Simulation summary

largely disordered Zr3Pt on amorphous Al2O3 with 4.5 O/nm² between them by r²SCAN (remark: a learned potential made the glass; this method failed its lab check) -> effective gate work function φm,eff 3.604 eV
largely disordered Ni3Zr/a-Al2O3 interface by r²SCAN (remark: a learned potential made the glass; this method failed its lab check) -> effective gate work function φm,eff 3.670 eV
Lu3Ti on amorphous ZrO2 by r²SCAN (remark: a learned potential made the glass; this method failed a lab check: effective work function on HfO₂) -> effective gate work function φm,eff 3.593 eV
crystalline Tc on amorphous Al2O3 with 7 O/nm² between them by r²SCAN (remark: a learned potential made the glass; this method failed its lab check) -> effective gate work function φm,eff 5.602 eV